Calculated properties

Q: What does HSE06 hybrid DFT give for S-decorated O vacancy near the interface of amorphous HfO2 on amorphous SiO2 (1.2 Å into the amorphous HfO2 from interface 1) (remark: one site in one model; a metastable level; the defect moves or rebonds away from this site; includes a wider rearrangement of the stack; an unsure charge correction; this method missed its lab check)?
A: The trap energy E_T − E_V for the +5/+4 transition, with respect to the a-HfO2 valence band is 1.09 eV, the trap energy E_T − E_V for the +2/+1 transition, with respect to the a-HfO2 valence band is 2.54 eV and the trap energy E_T − E_V for the +1/0 transition, with respect to the a-HfO2 valence band is 1.51 eV.

Q: What does r2SCAN meta-GGA give for the S-Y pair (S_O–Y_Hf) in monoclinic hafnium oxide (charge +3, at a 3-fold site of O, C1 symmetry) (remark: the structure may be metastable in r2SCAN; may depend on the cell's size and k-points)?
A: The shortest S–O bond length at the defect is 1.643 Å and the net spin magnetic moment is 0 Bohr magnetons.

Q: What does r2SCAN meta-GGA give for As_2O≡Ga• near Al2O3 on cation-terminated In0.5Ga0.5As(001) (0.5 Å into the In0.5Ga0.5As from interface 1, the upper cation-terminated (001) face of In0.5Ga0.5As against Al2O3, total charge -1, reaction: Ga-H → H in one of that atom's back bonds) (remark: one path at one site in one model; the bonds that change differ from those named; a carrier stays in the bands, so the reacting atoms have another charge; not checked against measurements)?
A: The barrier for the forward reaction is 1.34 eV, the energy of the transition state relative to the final state is 0.05 eV and the total-energy change from initial to final state is 1.29 eV.

Q: What does PBEsol on HSE06 geometries give for the Hf-vacancy pair (Hf_La–V_La) in hexagonal lanthanum oxide in P-3m1 (charge -1, spin 1/2, about C1 symmetry, nucleus: La with 7 O at 2.36 to 2.86 Å, 2.86 Å from the atom with the most spin) (remark: this charge is never the stable one; not fully relaxed)?
A: The spin-up minus spin-down electron count in the atom's Voronoi cell is -0.007 electrons.

Task: estimate the rev-vdW-DF2 result for the reaction Mo(CH2CHCH2)Cp(CO)2* → MoCp(CO)2* + CH2CHCH2* on Mo(111) (remark: the barrier may be far too high, as the path may not begin at the reactant's lowest pose).
Answer: ZPE(TS) − ZPE(reactant state) -0.05 eV

Task: estimate the r2SCAN meta-GGA result for Ga segregant at the N-terminated Mo(110)/TiN(111) coincidence interface (one solute atom per 0.98 nm², matched at 14:13 surface cells, rotated by 0.8°, TiN strained by 0.2% and -2.7%) (remark: this method missed its lab check; an idealized interface, with no sites tried inside the TiN; the fracture surfaces are metastable).
Answer: change in Griffith work of interfacial separation per solute atom (Rice-Wang, negative if embrittling), solute on the TiN fracture surface -0.82 eV and shift in the work of separation per unit interface area due to segregation, for cleavage leaving the solute on TiN -0.13 J m⁻²

Q: What does r2SCAN meta-GGA give for an O atom (bonded to 3 Ga; 3.89 Å from the defect) at interstitial H (charge +1; as a hydroxyl; nearest metals Ga at 2.5 Å, Ga at 2.5 Å, Ga at 2.8 Å, Ga at 2.9 Å and Ga at 3.2 Å) in amorphous-phase Ga2O3 (remark: such values missed their lab check; a learned potential made the glass; includes a lasting rearrangement of the glass)?
A: The NQCC C_Q for ¹⁷O is 4.40 MHz and the EFG tensor asymmetry is 0.76.

Q: What does CCSD(T)//ωB97X-D3(BJ) give for the gas-phase dissociative ionization e⁻ + ZrCp(NMe2) → Zr(NMe2)⁺ (rearranged) + Cp + 2 e⁻ (remark: not checked against measurements)?
A: The thermochemical threshold E_th(0 K) is 10.28 eV.

Task: estimate the r2SCAN ΔSCF result for a Ga atom (neighbours O at 1.82, 1.87, 1.88, 1.93 and 2.21 Å; nearest metal Ga at 2.97 Å; 2.5 Å from the defect) at interstitial H (charge +1; as a hydroxyl; nearest metals In at 2.5 Å, Ga at 2.5 Å, In at 2.6 Å, In at 2.7 Å and Zn at 2.8 Å) in non-crystalline In–Ga–Zn oxide with [In]:[Ga]:[Zn] = 3:1:2 (remark: not checked against measurements; a learned potential made the glass; without the cell's charged background, about 0.2 eV higher per unit of positive charge).
Answer: Ga 2p binding energy relative to the average for gallium in the defect-free film -0.20 eV

Task: estimate the r2SCAN meta-GGA result for an O atom (bonded to 2 In and 1 Ga; 3.94 Å from the defect) at an O vacancy holding two H (charge 0; as two H on metals; the missing O was bonded to 1 In, 1 Ga and 1 Zn; nearest metals Zn at 2.1 Å, Ga at 2.2 Å, In at 2.6 Å, Ga at 2.8 Å and Zn at 3.1 Å) in non-crystalline In–Ga–Zn oxide with [In]:[Ga]:[Zn] = 1:4:1 (remark: such values missed their lab check; a learned potential made the glass).
Answer: NQCC C_Q for ¹⁷O 5.54 MHz and EFG tensor asymmetry 0.44

Q: What does PBEsol ΔSCF on r2SCAN+rVV10 geometries give for a surface N atom (bonded to 5 Ta, and to Si of the adsorbate; 0.6 Å below the adsorbate-free surface's top heavy atom) beside intact adsorbed Si2H6 on TaN(100) (cubic, clean, distorted) (coverage 0.65 per nm²) (remark: its lab check passed, but had no case like this; the thin slab distorts; the surface is metastable, as it has a lower form; the slab is probably too thin, so it may be 0.4 eV off; at best metastable, as a reacted form is lower)?
A: The N 1s binding energy (referenced to the Fermi level, calibrated to one measured line) is 398.12 eV and the N 1s binding energy shift relative to the substrate peak is -0.51 eV.

Q: What does optB88-vdW//rev-vdW-DF2 give for the reaction SiH3N(CH3)2* → N(CH3)2* + SiH3* on Si-terminated NbSi2(10-12) precovered with 6.5 Br per nm² (1.53 nm² cell) (remark: the same calculation in rev-vdW-DF2 missed its lab check on clean surfaces' barriers; the surface itself rearranges)?
A: The activation energy from the adsorbed reactant is 2.02 eV and the E_a,app (from the gas-phase reactant) is 1.47 eV.

Q: What does ωB97M-V//r2SCAN+rVV10 give for the reaction Sn* + 4 F* + 2 Zn(C2H5)2(g) → Sn vacancy + SnF2(C2H5)2(g) + 2 ZnF(C2H5)(g) at a top Sn atom (originally bonded to 5 O and 1 F) on fluorinated rutile SnO2(110) surface with F coverage of 9.3 nm⁻² (1.29 nm² cell) (remark: r2SCAN+rVV10 missed its lab check on which materials etch; sensitive to the slab's thickness)?
A: The overall reaction energy per atom removed is 4.39 eV.

Q: What does r2SCAN molecular dynamics give for one impact of a neutral 25 eV Ar atom on amorphous InGaZnO4 (bare surface) (incident along the normal, on a line that passes 0.86 Å from O 2.0 Å below the top and 1.02 Å from Zn 2.0 Å below the top, slab at 0 K, at the moment of the greatest force on the projectile) (remark: one trajectory, not a mean; a learned potential made the glass)?
A: The instantaneous force on the projectile is 41.3 eV/Å, the distance between the projectile and the nearest Zn atom is 1.55 Å, the instantaneous penetration depth of the projectile from the topmost host atom (negative above it) is 0.96 Å and the projectile kinetic energy is 5.22 eV.

Q: What does LAK with a full core hole on r2SCAN geometries give for an O atom (neighbours Zn at 1.95 Å (which has 4 O), Zn at 1.95 Å (4 O), Zn at 1.96 Å (4 O), Zn at 2.05 Å (4 O)) in a-GaZnO (Ga:Zn = 1:5) (defect-free, quenched sample 4, 1 eV broadening, energy scale calibrated to ZnO's measured peak) (remark: such values missed their lab check; a learned potential made the glass)?
A: The onset energy of the oxygen K-edge NEXAFS spectrum at the 0.25 Mb level is 532.32 eV, the E_centroid (O K-edge XAS, 528–548 eV) is 538.42 eV, the O K-edge XAS peak position (1st of 2 peaks) is 536.1 eV and the O K-edge absorption peak energy (2nd of 2 peaks) is 538.2 eV.

Q: What does HSE06 (partly with r2SCAN force constants) + T-matrix and Boltzmann transport give for the W interstitial (W_i) in cubic boron arsenide (neutral, 1e20 defects/cm³) (remark: the same calculation in r2SCAN missed its lab check; from a small supercell, whose images affect the defect strongly)?
A: The κ_L reduction at room temperature is 95 % and the increase in inverse thermal conductivity at room temperature is 13 m K/kW.

Q: What does rev-vdW-DF2 give for the reaction Al(CH2CHCH2)Cl* → AlCl* + CH2CHCH2* on Al-terminated NiAl(100) (remark: the saddle has no imaginary mode on a rigid slab; the barrier may be too low, as DFT didn't follow the whole path)?
A: The d_TS(Al-C), breaking bond is 2.50 Å, the q_ads(TS), net Bader charge is -2.36 e and the ZPE(TS) − ZPE(reactant state) is -0.02 eV.

Q: What does r2SCAN meta-GGA give for Pd on Zn's site in wurtzite ZnO in P63mc (in its lowest form at each charge) (remark: not checked against measurements)?
A: The ΔV_rel (q = +1, E_F = E_V) is 7.1 Å^3, the relaxation volume in charge state +1 with the Fermi level at the conduction band minimum is 8.7 Å^3, the formation energy shift per percent of tensile biaxial (001) strain, q = +1, at E_F = E_V is -82 meV/% and the strain derivative of the defect formation energy under uniaxial tension along [100], charge state +1, Fermi level at the VBM is -21 meV/%.

Task: estimate the DLPNO-CCSD(T)/CBS//B3LYP-D4 plus ωB97M-V/SMD solvation result for aqueous-phase scission of the silicon–oxygen bond in Si(OSiH3)F2-OSiH3 (a molecular model for SiO2) by the HF2⁻ ion (2 further explicit waters, etchant at 1 mol/L, associative path) (remark: this method missed its lab check).
Answer: TS4 Gibbs energy ΔG referenced to the separate reactants at 25 °C (Si–O bond rupture) 8.2 kJ mol⁻¹ and ΔG of the product complex vs. separated reactants (25 °C) -10.2 kJ mol⁻¹

Q: What does HSE06 hybrid DFT give for Ge on Al's site next to Sc on Al's site in wurtzite AlN in P63mc (charge 0, spin 1/2, about C1 symmetry, nucleus: Sc with 4 N at 2.05 to 2.10 Å, part of the defect, 2.86 Å from the atom with the most spin) (remark: not checked against measurements; this charge is never the stable one)?
A: The ⁴⁵Sc quadrupolar coupling constant C_Q is -12.6 MHz and the asymmetry parameter of the electric-field-gradient (EFG) tensor is 0.33.

Q: What does r2SCAN+rVV10 give for ZnEt2 adsorbed on bare β-Si3N4(10-10) (coverage 0.76 per nm², intact) (remark: not checked against measurements; at best metastable, as a reacted form is lower in r2SCAN+rVV10)?
A: The E_slab+ads − E_slab − E_ads,free is -1.69 eV.

Q: What does r2SCAN meta-GGA give for an O atom (bonded to 2 Ga and 1 Zn; 2.97 Å from the defect) at an O vacancy (charge 0; the missing O was bonded to 1 Ga and 3 Zn; nearest metals Ga at 1.6 Å, Zn at 1.6 Å, Zn at 2.1 Å, Zn at 2.4 Å and Ga at 3.4 Å) in non-crystalline In–Ga–Zn oxide with [In]:[Ga]:[Zn] = 1:3:6 (remark: not checked against measurements; a learned potential made the glass; with the core hole its sign may differ)?
A: The initial-state chemical shift of the O 1s binding energy from its mean in the defect-free film is 0.25 eV and the initial-state O 1s core-level shift (CLS) from the same atom's binding energy in the pristine structure is 0.01 eV.

Task: estimate the HSE06 hybrid DFT result for wurtzite-structure AlN containing 4.17 at.% beryllium and 4.17 at.% titanium relative to total cations (stress-free, one quasi-random Al44Be2Ti2N48 cell).
Answer: longitudinal sound velocity v_33^D 10.83 km/s

Q: What does B3LYP-D4/C-PCM give for the first saddle point along the Ge–O bond-breaking path for GeH2(SiH3)-OH (SiGe cluster model) + H2O in the aqueous phase (3 further explicit waters, in pure water, associative path; at this point: Ge-O forms and 2 H transfers)?
A: The interatomic distance r(Ge-O) for the bond to the departing group is 2.097 Å, the imaginary frequency (absolute value) is 330 cm⁻¹, the length of the forming Ge–O bond is 2.238 Å and the angle between the incoming and leaving groups at the reaction center is 173 degrees.